Ba/W-codoped Hf0.5Zr0.5O2 in the antipolar Pbca phase, 3.12 cation% Ba and 3.12 cation% W, no applied stress, one SQS realization with cell contents Hf15Zr15BaWO64
functional: HSE06 on r2SCAN+rVV10 geometries
remark: not checked against measurements
highest occupied electronic level measured from that of the polar Pca2_1 structure, with energies lined up at the anions: 0.13 eV
conduction band minimum relative to that of the polar Pca21 phase (aligned at the anions): -0.06 eV

Pbca HfO2 doped with 3.12% Sr on the cation sublattice, with 1.56% charge-compensating plus 1.56% uncompensated vacancies on the O sublattice, no applied stress, one SQS realization with cell contents Hf31SrO62
functional: HSE06 on r2SCAN+rVV10 geometries
remark: not checked against measurements
highest occupied electronic level measured from that of the polar Pca2_1 structure, with energies lined up at the anions: 0.60 eV
conduction band minimum relative to that of the polar Pca21 phase (aligned at the anions): 0.56 eV

non-polar orthorhombic (Pbcn) Hf0.5Zr0.5O2 with Ge on 3.12% of the cation sites and Ti on 3.12% of the cation sites, stress-free, one quasi-random Hf15Zr15GeTiO64 cell
functional: HSE06 on r2SCAN+rVV10 geometries
remark: not checked against measurements
highest occupied electronic level measured from that of the polar Pca2_1 structure, with energies lined up at the anions: -0.35 eV
conduction band minimum relative to that of the polar Pca21 phase (aligned at the anions): 0.24 eV

HfO2 (tetragonal, P42/nmc) with [La] = 12.5% of cation sites, compensating [V_O] = 3.12% of O sites and the dopants filling consecutive cation planes normal to the FE-phase b axis one by one, Hf28La4O62 periodic cell, no epitaxial constraint, relaxed lattice
functional: HSE06 on r2SCAN+rVV10 geometries
remark: not checked against measurements; the tetragonal cell is distorted, and is tetragonal only on average
highest occupied electronic level measured from that of the polar Pca2_1 structure, with energies lined up at the anions: 0.00 eV
conduction band minimum relative to that of the polar Pca21 phase (aligned at the anions): 0.49 eV